First-principles data

rev-vdW-DF2 predicts that the reaction H2O* → OH* + H* on Ir(111) precovered with 7.8 CO per nm² (1.03 nm² cell) (remark: not checked against measurements) has a reaction energy E_rxn, non-interacting separate adsorbates of 0.36 eV.
RPBE//rev-vdW-DF2 gives the reaction Al(dmap)Cl2* → Al(dmap)Cl* + Cl* on Al-terminated NiAl(100) (dmap: 1-dimethylamino-2-propoxide) (remark: this method puts whole depositions too far uphill) a reaction energy E_rxn, non-interacting separate adsorbates of -0.26 eV.
optB88-vdW//rev-vdW-DF2 predicts that the decomposition of surface-bound N2H4 to 2 surface-bound NH2 fragments on the Rh(100) facet (remark: not checked against measurements) has a reaction energy E_rxn, non-interacting separate adsorbates of -1.88 eV.